Compound; Space group; Theory; N(E) within ~0.2 eV of E_F [states/eV per atom]
Sn; P6_3/mmc; r2SCAN+D3(BJ); 0.025